Calculated properties

r²SCAN + SOC gives C16H8Cl2Cu2N4O2 (space group #2) (remark: The undoped crystal's own electrons and holes change the coefficient by 10 μV/K or more up to 10¹⁹ per cm³ at 300 K, up to 10²⁰ at 600 K and up to 10²¹ at 900 K, and the second set's often at heavier doping and lower temperature too. Those values hang on the gap, and on giving electrons and holes the same relaxation time. r2SCAN usually makes a gap too narrow. HSE06 gives these bands a gap of 0.80 eV; The holes are so heavy that they may hop rather than move in bands, which the calculation assumes) an undoped conductivity-to-relaxation-time ratio in the third most conductive principal direction at room temperature of 0.0075 ×10¹⁸ per Ω m s, an undoped conductivity-to-relaxation-time ratio in the third most conductive principal direction at 600 K of 0.075 ×10¹⁸ per Ω m s and an undoped conductivity-to-relaxation-time ratio in the third most conductive principal direction at 900 K of 0.14 ×10¹⁸ per Ω m s.
HSE06 hybrid DFT predicts that Ho2(C2O4)(HPO3)2·4H2O (space group #2) has an ion-clamped dielectric constant of 2.52, an index of refraction (n) of 1.59, a refractive index anisotropy (Δn) of 0.083, a reflectance R (hν < E_g) of 0.052 and an electronic polarisability of 24.7 Å³ per formula unit.
r²SCAN+rVV10 gives Rb4La3YS8 (space group #166) (at 600 K) a size of cubic forces relative to harmonic forces in per cent for classical thermal motion of 27 and a percentage contribution of four-phonon processes to the scattering of heat-carrying phonons of 13.
r2SCAN meta-GGA gives YHg (space group #221) a Raman efficiency dS/dΩ of the most intense line of 0 ×10⁻⁹ per cm per sr and a sum of the scattering efficiencies of all Raman lines of 0 ×10⁻⁹ per cm per sr.
r2SCAN meta-GGA predicts that monoclinic gallium sesquioxide has a band center of the strongest IR absorption of 567 cm⁻¹, a highest infrared intensity among the vibrational modes of 665 km/mol, a sum of IR intensities of 3209 km/mol and an ω_LO,max of 791 cm⁻¹.
r2SCAN meta-GGA predicts that chalcopyrite BeSiP2 has an ion-clamped dielectric constant of 8.68, a lattice contribution to the permittivity ε_latt of 1.17, an index of refraction (n) of 2.95, a refractive index anisotropy (Δn) of 0.018, a reflectance R (hν < E_g) of 0.243 and an electronic polarisability of 11.5 Å³ per formula unit.
r2SCAN meta-GGA gives Mg3MnH7 (space group #194) (remark: has imaginary modes) a largest imaginary phonon frequency of -109 cm⁻¹ and a high-frequency edge of the phonon DOS of 1791 cm⁻¹.
r²SCAN+rVV10 gives DyAg(C2O4)(SO4)·H2O (space group #12) (remark: has imaginary modes; without LO-TO splitting) a highest Γ-point phonon frequency of 3740 cm⁻¹.